Simulation summary

Compound  Case  Theory  Remark  Bader effective charge of carbon in the ground state [e]  q_Bader(C) with the core hole (hole charge included) [e]  Change in adsorbate Bader electron population from the ground state to the core-hole state (overestimates electron transfer)
hydroxylated α-cristobalite SiO2(101) (single silanols, 4.9 OH/nm²)  C atom (in C6H17N2OZr; bonded to 3 H and N; C-N 1.44 Å) of the adsorbed product of the step O-Zr(NEtMe)3* + H2O → O-Zr(NEtMe)2(OH)* + HNEtMe (earlier: Zr(NEtMe)4 binds at O-H and loses NEtMe as HNEtMe), coverage 0.61 per nm²  r2SCAN on r2SCAN+rVV10 geometries  the product may have lower forms  0.39  -0.74  0.09
Ru(0001)-(1×1)-H with H in all fcc hollows  C atom (in C2H2F3O2; bonded to H, 2 O and C) of reacted CF3COOH (turned into C2H2F3O2 (with H from the slab, on Ru)), coverage 0.99 per nm²  r2SCAN on r2SCAN+rVV10 geometries  other products may be lower  1.12  0.00  0.43